r2SCAN gives Sc5MoRu6 (Immm) a mean Bader basin volume V_Bader of Sc of 9.8 Å^3, a mean Bader basin volume V_Bader of Mo of 14.6 Å^3 and a mean Bader basin volume V_Bader of Ru of 21.3 Å^3.